HSE06 gives an interstitial C atom close to the interface between SiO2 and 4H-SiC(11-20) (1.3 Å into the amorphous SiO2 from interface 2, bonded to 1 C + 1 H + 1 O + 1 Si at charge +2, bonded to 1 O + 2 Si at charge -2) (remark: one site in one model; one charge is only metastable; includes a wider rearrangement of the stack; the defect moves or rebonds away from this site; this method missed its lab check; includes rebonding) a vertical level above valence band of 4H-SiC (charge -1 to 0) of 1.42 eV, a relaxation energy after the vertical transition (charge -1 to 0) of 3.04 eV and a mass-weighted displacement ΔQ between the charge states (0/-1) of 13.5 amu^½ Å.